Computed values

We ran DFT-r2SCAN on oxygen interstitial in a TaN(001)/amorphous Al$_{2}$O$_{3}$/TaN(001) sandwich with 4.8 additional oxygen atoms per nm² (embedded 3.3 Å in the electrode at interface 1, 8.0×10¹³ cm⁻²) (remark: one site in one model) and found that its distance from the O atom to its nearest bonded neighbour, Ta is 2.02 Å and its QTAIM atomic charge of O is -1.27 e.